C [Fd-3m], (111) surface, 8.2 Å film, hydrogen-capped; DFT-HSE06; ionization potential 4.31 eV
(001) α-Sn surface, 8.3 Å film, hydrogen-capped; revPBE; ionization potential 4.93 eV
(001) tetragonal scheelite BiVO4 surface [I4_1/a], 5.8 Å film; DFT-r2SCAN; ionization potential 7.59 eV
YN, (001) slab, about 7 Å thick; DFT-r2SCAN; ionization potential 3.27 eV
α-Ga2O3 [R-3c], (0001) surface, 9.0 Å film; DFT-PBEsol; ionization potential 6.98 eV
PtS, (101) slab, about 9 Å thick; HSE06@PBE; ionization potential 6.15 eV
(010) GaAl2P3 surface [Cc], 17.5 Å film; DFT-PBE; ionization potential 5.60 eV
(100) Pb6S3SeTe2 surface [C2/m], 6.6 Å film; DFT-PBE; ionization potential 4.43 eV